Ge3As2Te6 in R3m, free holes; r2SCAN + spin-orbit coupling (remark: The undoped crystal's own electrons and holes change the coefficient by 10 μV/K or more up to 10²⁰ per cm³ at 300 K, up to 10²⁰ at 600 K and up to 10²⁰ at 900 K, and the second set's often at heavier doping and lower temperature too. Those values hang on the overlap, and on giving electrons and holes the same relaxation time. r2SCAN can close a real gap. HSE06 gives these bands no gap); thermoelectric power (TEP) at room temperature with doping of 1e+21 per cubic centimetre 12 uV/K
FeLaCsS3 in P21/m; HSE; theoretical band-gap energy 2.37 eV